Compound & System & Functional & Remark & E$_{seg}$ relative to the film center (negative favors segregation) [eV per N] \\
\hline
freestanding ($\bar{1}$11)-oriented monoclinic HfO$_{2}$ (P21/c) thin film with a thickness of 6 cation layers & with 2 H2O taken up on each face, doped with 2 N for O and 1 O vacancy per 44 Å² cell, dopants in the second cation layer & r2SCAN on r2SCAN+rVV10 geometries & the same calculation in r2SCAN+rVV10 missed its lab check & -0.031 \\